Calculations on CdIn4P4Se (R3m) (on the lattice of CdGa4P4Se) with DFT (PBEsol) yield a lowest zone-centre optic mode frequency (negative when imaginary) of -29.76 1/cm.
Calculations on the Ti-Rh-Co-Ni compound Ti2Rh2Co3Ni (Fmmm, orthorhombic) (+2.4% [001] uniaxial strain) with DFT (r2SCAN) yield a lowest zone-centre optic mode frequency (negative when imaginary) of 101.2 1/cm.
Calculations on TiPdSn (F-43m) (on the lattice of HfPdSn) with hybrid DFT (HSE06) yield a lowest zone-centre optic mode frequency (negative when imaginary) of 169.5 1/cm.
With rVV10, we obtain for fluorite-type NiSi2 a lowest zone-centre optic mode frequency (negative when imaginary) of 292.3 1/cm.
With hybrid DFT (HSE06), we obtain for the Sc-Sn compound Sc3Sn (P63/mmc, hexagonal) a lowest zone-centre optic mode frequency (negative when imaginary) of 109.8 1/cm.
Calculations on L10 AlMn with DFT (PBEsol) yield a lowest zone-centre optic mode frequency (negative when imaginary) of 298.1 1/cm.
Calculations on the indium gallium antimonide InGa2Sb3 (I-4m2, tetragonal) with DFT (PBEsol) yield a lowest zone-centre optic mode frequency (negative when imaginary) of 41.45 1/cm, a mean κ_lat (T = 300 K) of 11.76 W m-1 K-1, a basal-plane (⊥ c) lattice thermal conductivity at T = 300 K of 12.74 W m-1 K-1 and a directionally averaged lattice thermal conductivity at 300 K without isotope scattering of 11.88 W m-1 K-1.
With PET-OMat-S (machine-learned potential), we obtain for the Pd-Pt compound PdPt5 (C2/m, monoclinic) a lowest zone-centre optic mode frequency (negative when imaginary) of 75.29 1/cm.
With DFT (PBEsol), we obtain for ordered InP0.2As0.4Sb0.4 (Imm2, orthorhombic) a lowest zone-centre optic mode frequency (negative when imaginary) of 37.24 1/cm.
Calculations on the lead calcium sulfide PbCaS2 (R-3m, rhombohedral) with DFT (PBEsol) yield a lowest zone-centre optic mode frequency (negative when imaginary) of 76.37 1/cm, an average high-frequency dielectric constant of 7.727 and a n_avg (long-wavelength limit, mean over directions) of 2.780.
Calculations on TiNbSe4 (P2/m) (-2% biaxial strain in the (001) plane) with r2SCAN+D3(BJ) yield a lowest zone-centre optic mode frequency (negative when imaginary) of 113.5 1/cm.
With DFT (r2SCAN), we obtain for the magnesium hafnium oxide Mg2HfO4 (C2/m, monoclinic) a lowest zone-centre optic mode frequency (negative when imaginary) of 140.8 1/cm, an average high-frequency dielectric constant of 3.202 and a n_avg (long-wavelength limit, mean over directions) of 1.789.